DFT results

Task: estimate the r2SCAN with spin–orbit coupling result for Hg3HfTe2F6 in P-3m1.
Answer: valence-band spin-splitting energy 0.00 meV, VB spin-splitting coefficient α 0.00 eV Å, CB spin splitting 0.00 meV and spin-splitting coefficient αCB 0.00 eV Å